Task: estimate the TASK result for an O vacancy near the interface of monoclinic HfO2(001) on amorphous SiO2 (6.2 Å into the amorphous SiO2 from interface 2, at a site bonded to 2 Si) (remark: one site in one model; a metastable level in HSE06; includes a wider rearrangement of the stack; not converged with the cell's size; the same calculation in HSE06 missed its lab check).
Answer: trap level E$_t$(+2/+1) above E$_V$ of monoclinic HfO$_2$ 2.74 eV